Computed values

compound, space group, system, theory, remark, result
SbAsTe3, C2/m, -, PET-MAD-S 1.6 (machine-learned potential), doubtful: it includes the strain energy of another functional's geometry, energy of formation -0.1 eV per atom
Lu2FeGaC, P4/mmm, -, vdW-DF2, -, energy of formation -0.4 eV per atom
Hf3VS8, R-3m, -, rev-vdW-DF2, -, spin polarisation near the Fermi level 76.33 %
AgAlGeS4, I-4, -, HSE06, -, onset of strong absorption (10 per μm) 3.583 eV; reflectance at 589 nm 18.99 %; refractive index at 589 nm 2.545; extinction coefficient at 589 nm 0.000; refractive index at 193 nm 2.832; extinction coefficient at 193 nm 1.915
Ti2NiZn5, I4/mmm, +1% biaxial strain parallel to (110), PBEsol, -, "density of states within about 0.2 eV of the Fermi level 0.658 states/eV per atom; energy relative to the unstrained cell 0.921 meV/atom; mean in-plane stress, positive in tension 1.222 GPa"
Ga5Al3Sb8, Amm2, -, HSE06, -, calculated smallest direct gap 1.187 eV
TlSbP2S6, P21, -, GLLB-SC, -, hole mass (harmonic mean over directions) 1.312 m_e
SrLaScO4, I4mm, -, WC, -, mean electron mass 0.71 electron masses
Zr6PdBi2, P-62m, -, r2SCAN, without LO-TO splitting, top optical phonon 205 cm⁻¹
Nb10W, C2/m, -, MACE-MPA-0 (machine-learned potential), without LO-TO splitting, top optical phonon 220 cm⁻¹
TaNbS4, P2/m, -, LDA, -, volume 19 Å³ per atom
C10H8N6, P21/c, "+1.12% shear, axes [100] and [010]", rVV10, doubtful, hole mass (harmonic mean over directions) 3.086 m_e
MgB4, Pnma, +1.2% biaxial strain parallel to (001), mBJ, -, mean electron mass 0.47 electron masses
VNi7Ge2, I4/mmm, at p = 6 GPa, optB88-vdW, -, volume 12 Å³ per atom
RbInBiH, P3m1, -, r²SCANh, doubtful, calculated band gap 0.7 eV
Nb5W4, P-3m1, -, OFR2, -, calculated band gap 0.0 eV